Compound; Symmetry; System; Method; Remark; Result
InSe; Pnnm, orthorhombic; -; r2SCAN; doubtful: it relaxed to a cell whose proportions differ from the given one's by over 8%; "strong-absorption onset (α = 10 μm⁻¹) 1.892 eV; reflectivity at 589 nm 35.85 %; n at 589 nm 3.859; extinction coefficient at 589 nm 0.673; n at 193 nm 1.601; extinction coefficient at 193 nm 2.071"
Cd3MnS3Se; Amm2; +2% biaxial strain in the (001) plane; PBEsol; -; "maximum first-shell bond length around sulfur 2.552 angstrom; ε⊥ (normal to the (001) plane) -3.053 %"